Computed values

- Mn3AuZn2 (Cmmm): DFT (PBEsol) density of states within about 0.2 eV of the Fermi level 0.857 states/eV per atom, spin polarisation near the Fermi level -56.74 %, largest spin moment on one atom 3.173 μB
- cubic Co2Th (Fd-3m): DFT (r2SCAN) density of states within about 0.2 eV of the Fermi level 1.157 states/eV per atom, shear modulus (Hill average) 37.53 GPa, Young's modulus (Hill average) 104.2 GPa, elastic constant C11 194.8 GPa, elastic constant C12 135.2 GPa, elastic constant C44 43.84 GPa
- trigonal NiCoRuSi6 (P3m1), under biaxial strain of -1.5% in the (0001) plane: DFT (PBE) density of states within about 0.2 eV of the Fermi level 0.377 states/eV per atom, energy relative to the unstrained cell 4.022 meV/atom, mean in-plane stress, positive in tension -2.999 GPa
- orthorhombic NiFeAsCl (Pmm2): rev-vdW-DF2 (remark: not the ground state) density of states within about 0.2 eV of the Fermi level 0.973 states/eV per atom, mean Fermi velocity 1.617 10⁵ m/s, spin polarisation near the Fermi level -40.12 %, largest spin moment on one atom 2.428 μB
- orthorhombic WNbCN (Pmm2), under biaxial strain of -1.5% in the (010) plane: DFT (r2SCAN) density of states within about 0.2 eV of the Fermi level 0.103 states/eV per atom, energy relative to the unstrained cell 12.74 meV/atom, mean in-plane stress, positive in tension -12.93 GPa
- tetragonal NiPtCo2Fe2 (P4mm), +3.6% (001) biaxial strain, out-of-plane dimension fixed: DFT (PBEsol) (remark: doubtful: the k-mesh, or the interpolation on it, may be too coarse) density of states within about 0.2 eV of the Fermi level 0.776 states/eV per atom, spin polarisation near the Fermi level -58.35 %
- FeCoPtNi (Pmmm), -1.6% biaxial strain in the (001) plane: PW91 density of states within about 0.2 eV of the Fermi level 0.661 states/eV per atom, mean Fermi velocity 3.574 10⁵ m/s, spin polarisation near the Fermi level -40.53 %, largest spin moment on one atom 2.910 μB, energy relative to the unstrained cell 5.703 meV/atom, mean in-plane stress, positive in tension -5.716 GPa
- orthorhombic Ni2Sr3O5 (Immm), under biaxial strain of +1.2% in the (100) plane: PBE+U density of states within about 0.2 eV of the Fermi level 0.200 states/eV per atom, spin polarisation near the Fermi level -20.84 %, largest spin moment on one atom 0.906 μB
- Pt2CuPb (Fm-3m): WC density of states within about 0.2 eV of the Fermi level 0.545 states/eV per atom, mean Fermi velocity 6.890 10⁵ m/s
- trigonal HfWSe4 (P3m1): DFT (LDA) density of states within about 0.2 eV of the Fermi level 0.323 states/eV per atom
- hexagonal Ga5NiLu3 (P-62m), uniaxially strained by -1% along [0001]: DFT (PBEsol) density of states within about 0.2 eV of the Fermi level 0.275 states/eV per atom
- PbSiGe2 (P2): DFT (r2SCAN) density of states within about 0.2 eV of the Fermi level 0.405 states/eV per atom, mean Fermi velocity 9.941 10⁵ m/s
- cubic Cr3Si (Pm-3n), -3.6% (111) biaxial strain, out-of-plane dimension fixed: DFT (PBEsol) density of states within about 0.2 eV of the Fermi level 0.649 states/eV per atom
- tetragonal CuTa (P4/mmm): revPBE density of states within about 0.2 eV of the Fermi level 0.897 states/eV per atom, mean Fermi velocity 4.921 10⁵ m/s
- cubic SnNiRhMn (F-43m): DFT (r2SCAN) density of states within about 0.2 eV of the Fermi level 0.695 states/eV per atom, mean Fermi velocity 4.304 10⁵ m/s, spin polarisation near the Fermi level -45.26 %, largest spin moment on one atom 3.921 μB
- orthorhombic GaIn2PAs2 (Immm): DFT (PBEsol) density of states within about 0.2 eV of the Fermi level 0.532 states/eV per atom
- rhombohedral Ti4HfC2N3 (R3m): DFT (PBEsol) density of states within about 0.2 eV of the Fermi level 0.283 states/eV per atom
- hcp Zr: DFT (PBE) density of states within about 0.2 eV of the Fermi level 1.026 states/eV per atom, mean Fermi velocity 2.875 10⁵ m/s, energy relative to the bcc structure -81.29 meV/atom
- rhombohedral AlAuCdO4 (R3m): DFT (PBE) density of states within about 0.2 eV of the Fermi level 0.300 states/eV per atom
- trigonal SnIn2Bi3Au3 (P3m1), under biaxial strain of +3% in the (0001) plane: LAK density of states within about 0.2 eV of the Fermi level 0.405 states/eV per atom
- tetragonal ZnSnTe2 (P4mm): vdW-DF-cx density of states within about 0.2 eV of the Fermi level 0.430 states/eV per atom, mean Fermi velocity 5.660 10⁵ m/s
- hcp Ag (P63/mmc): DFT (r2SCAN) density of states within about 0.2 eV of the Fermi level 0.274 states/eV per atom, mean Fermi velocity 13.94 10⁵ m/s
- monoclinic CuCo (Cm): DFT (PBE) density of states within about 0.2 eV of the Fermi level 0.944 states/eV per atom, spin polarisation near the Fermi level -63.57 %, largest spin moment on one atom 1.609 μB
- MnP-type PtSi, uniaxially strained by +3% along [001]: DFT (PBE) density of states within about 0.2 eV of the Fermi level 0.258 states/eV per atom
- ZrTiMn (Imma): r2SCAN+rVV10 density of states within about 0.2 eV of the Fermi level 0.901 states/eV per atom
- InCuOTe (Pmm2): WC density of states within about 0.2 eV of the Fermi level 0.309 states/eV per atom, mean Fermi velocity 4.324 10⁵ m/s
- Re2N3F3 (C2): rev-vdW-DF2 (remark: doubtful) density of states within about 0.2 eV of the Fermi level 0.131 states/eV per atom
- MnP-type PdSi (Pnma), +4.5% biaxial strain in the (010) plane, other dimensions held: DFT (PBEsol) density of states within about 0.2 eV of the Fermi level 0.306 states/eV per atom, energy relative to the unstrained cell 59.39 meV/atom, mean in-plane stress, positive in tension 13.01 GPa
- PbSn (P2/c): DFT (PBEsol) density of states within about 0.2 eV of the Fermi level 0.580 states/eV per atom, mean Fermi velocity 9.525 10⁵ m/s
- orthorhombic SbAlPAs (Pmm2), under an applied pressure of 1 GPa: PBE+rVV10L density of states within about 0.2 eV of the Fermi level 0.296 states/eV per atom, mean Fermi velocity 5.609 10⁵ m/s
- CaCu5-type Ni5Th, under biaxial strain of +1.5% in the (0001) plane: DFT (PBEsol) density of states within about 0.2 eV of the Fermi level 1.091 states/eV per atom, spin polarisation near the Fermi level -22.19 %, largest spin moment on one atom 0.259 μB, energy relative to the unstrained cell 6.224 meV/atom, mean in-plane stress, positive in tension 4.653 GPa
- epsilon-Fe: DFT (r2SCAN) (remark: doubtful) density of states within about 0.2 eV of the Fermi level 1.175 states/eV per atom, mean Fermi velocity 3.813 10⁵ m/s